First-principles data

AsLi2PS2Se2 in Pm, #6 (1 + 1 superlattice) was studied in DFT (PBEsol), where its mean nearest-neighbour (NN) separation for arsenic equals 2.199 angstrom and its mean nearest-neighbour (NN) separation for phosphorus equals 2.071 angstrom.